Simulation summary

Crystal & Space group & Case & Method & Remark & γ_surf [J m-2] \\
\hline
orthorhombic SrSnS2 & Pmn21, No. 31 & (100) face, 10.4 Å film & HSE06 hybrid DFT & doubtful: it includes the strain energy of another functional's geometry & 0.56 \\
rhombohedral KZn4P3 & R-3m, No. 166 & (11-20) face, 8.0 Å film & r2SCAN+rVV10 & - & 0.68 \\
Au3CuIn & P21/c & (001) surface, 8.3 Å film & r2SCAN meta-GGA & - & 0.87 \\
Mg6PtAg2 & P-3m1 & (10-10) surface, 8.1 Å film & GGA-PBEsol & doubtful: the cells may differ in a second way, such as a distortion that only some of them made, so their differences needn't come from the stated change & 0.93 \\
tetragonal CaAg2SnS4 & I-42m, No. 121 & (100) face, 12.2 Å film & GGA-PBEsol & - & 0.64 \\
cubic AgCuSn & F-43m, No. 216 & (110) face, 6.4 Å film & PET-MAD-S 1.6 (machine-learned potential) & - & 0.91 \\
orthorhombic IrPdGe2 & Pmn21, No. 31 & (100) face, 3.6 Å film & HISS+SOC & doubtful: it includes the strain energy of another functional's geometry & 1.35 \\
rhombohedral Sc2GeS & R-3m, No. 166 & (10-10) face, 5.4 Å film & PET-OMat-S (machine-learned potential) & - & 1.37 \\
rhombohedral Fe5Pt & R-3m, No. 166 & (11-20) face, 7.7 Å film & MACE-MPA-0 (machine-learned potential) & not the ground state & 0.60 \\
orthorhombic Ta5NbW6 & Immm, No. 71 & (001) face, 20.4 Å film & DFT-LDA & doubtful: it includes the strain energy of another functional's geometry & 3.50 \\
orthorhombic SrLaAuSTe2 & Cmcm, No. 63 & (010) face, 21.6 Å film & TM & doubtful: it includes the strain energy of another functional's geometry & 0.66 \\
CuZn2Al & Pmmn & (100) surface, 6.4 Å film & GGA-PBEsol & - & 0.95 \\
cubic Co3Al & Fm-3m, No. 225 & (110) face, 5.9 Å film & HSE06 hybrid DFT & doubtful: it includes the strain energy of another functional's geometry & 1.87 \\
Fe2CoNi3 & P-3m1 & (10-10) surface, 8.5 Å film & r2SCAN meta-GGA & doubtful: it includes the strain energy of another functional's geometry & 2.40 \\
monoclinic In3Ga2Sn2 & C2/m, No. 12 & (100) face, 10.2 Å film & vdW-DF-C09 & doubtful: it includes the strain energy of another functional's geometry & 0.62 \\
NiAs-type BaO & P63/mmc, No. 194 & (10-10) face, 16.2 Å film & HISS & doubtful: it includes the strain energy of another functional's geometry & 0.69 \\